CuCr2O4 (I41/amd), double counting: fixed, kelvin: 600 | r2SCAN+DMFT at 600 K with a fixed double counting, paramagnetic | paramagnet's largest lasting local moment along one axis by DMFT 2.86 μB
AgMn3Cl8 (C2/m) | HSE06 with spin-orbit coupling where it matters (remark: without spin-orbit coupling) | mean electron effective mass 1.94 m_e
Sc2GeCl2 (R-3m) | r2SCAN with spin-orbit coupling | inversion energy by r2SCAN (negative if inverted) 0.69 eV
K3SbSe4 (R3c) | r2SCAN+rVV10 | net magnetic moment 0.00 μB/atom
Rb3YF6 (I4/mmm) | r2SCAN0 | calculated band gap 8.22 eV
SrPd (Pm-3m), spin-orbit: if heavy | r²SCAN | logarithmic mean energy of the phonons that couple in r2SCAN, with any correction for spin-orbit coupling 7.8 meV | product of λ and the phonons' mean square energy 14.3 meV²
GeTeO5 (P21) | HSE | calculated band gap 3.58 eV
VCrAs2 (Pmc21) | r²SCAN | density 6.41 g/cm³ | energy above competing phases -2 meV/atom | cohesive energy 4.01 eV/atom | states at Fermi level 0.11 per eV per atom
ordered Hg0.5Zn0.5S (P3m1) | HSE | calculated least direct gap 1.44 eV | calculated band gap with spin-orbit coupling 1.43 eV | density 6.00 g/cm³ | energy above competing phases 35 meV/atom
Zn2GaO2N (P63mc) | DD-r2SCANH with spin-orbit coupling | excess of the least direct gap over the band gap by DD-r2SCANH 0.00 eV
Y5MgIn3 (P63/mcm) | r²SCAN | volume 27.6 Å³/atom
ScGaO3 (P63cm) | perturbation theory (r2SCAN) | electronic permittivity, as AMSET was given it 4.2
ThRhSi3 (I4mm) | r²SCAN | volume 17.6 Å³/atom
MnPd3Ge2 (Pnma) | r²SCAN | density 9.55 g/cm³ | energy above competing phases -6 meV/atom | cohesive energy 4.35 eV/atom | states at Fermi level 0.29 per eV per atom
VIr5 (Cmmm) | r²SCAN | bulk modulus 355 GPa
Nd4OS4Cl2 (Cmc21) | HSE (remark: 4f levels left out) | calculated least direct gap 3.79 eV | calculated band gap with spin-orbit coupling 3.77 eV
In6WO12 (R-3), temperature: 300 | Boltzmann equation in the hybrid HSE06 | mean lattice thermal conductivity at 300 K by the Boltzmann equation in HSE06 3.07 W/(m K) | lattice thermal conductivity in its worst direction at 300 K by the Boltzmann equation in HSE06 2.88 W/(m K) | ratio of the best direction's lattice thermal conductivity to the worst's at 300 K by the Boltzmann equation in HSE06 1.20 | mean width of the phonons, as a share of their frequency, at 300 K by the Boltzmann equation in HSE06 4.66 % | share of the lattice thermal conductivity that is tunnelling between modes at 300 K by the Boltzmann equation in HSE06 23.53 %
TiV2O4 (Fd-3m), start: r²SCAN | spin-polarised G0W0 from r2SCAN | margin from the conduction edge up to the lowest empty d level by G0W0 from r2SCAN 0.00 eV
half-Heusler ZrPtSn(110) slab | r²SCAN | surface energy 1.92 J/m2
Ni3RuSi2(130) slab (Pmc21), spin polarization neglected | r²SCAN | work function 4.86 eV
CsCl-type LaIn | r²SCAN | width of the hyperbolic range of photon energy 0.00 eV | chroma C* 6 | lightness L* 82.4 | redness a* -5 | yellowness b* 2 | least plasma energy over polarisations 3.19 eV
Ga3BN4 (P1), spin polarization neglected | r²SCAN | volume 10.4 Å³/atom
InSe2 (C2/m) | r²SCAN | calculated Kane energy of the transition across the least direct gap 0.02 eV
Sr2BiVO6(221) slab (Cmc21) | r²SCAN | surface energy 0.67 J/m2
Mn3Fe2Si3 (P63/mcm) | r²SCAN | formation energy -0.37 eV/atom
HfTeSe4 (P2/m) | Boltzmann equation in r2SCAN+rVV10 | share of the lattice thermal conductivity that is tunnelling between modes at 300 K by the Boltzmann equation in r2SCAN 3.41 % | ratio of the best direction's lattice thermal conductivity to the worst's at 300 K by the Boltzmann equation in r2SCAN 4.39 | lattice thermal conductivity in its worst direction at 300 K by the Boltzmann equation in r2SCAN 1.36 W/(m K) | mean width of the phonons, as a share of their frequency, at 300 K by the Boltzmann equation in r2SCAN 3.77 % | mean lattice thermal conductivity at 300 K by the Boltzmann equation in r2SCAN 4.39 W/(m K)
CuRuO4 (Cmmm) | r²SCAN | least plasma energy over polarisations 1.90 eV | ratio of the second-greatest to the greatest of the three principal plasma energies 0.74 | share of sunlight that a flat surface absorbs 47 % | transmittance of daylight through a film 10 nm thick 33 % | plasmonic quality −ε1/ε2 at 633 nm 0.00 | reflectance at 633 nm 47 %
Cu2MgSiSe2S2 (Pmn21), temperature: 600, bands: hse06, carriers: holes, doping: 19 | strained cells' levels (r2SCAN, without spin-orbit coupling) | holes' deformation potential 0.9 eV
HfSi2O6 (C2/c) | GLLB-SC | calculated excess of the least direct gap over the band gap in GLLB-SC 0.00 eV
Zr4WN4 (I4/m) | r²SCAN | bulk modulus 254 GPa
BiRuO5 (P1) | r2SCAN+rVV10 | bulk modulus 28 GPa
RbNaTa2O6 (Fm-3m) | r2SCAN+rVV10 | net magnetic moment 0.00 μB/atom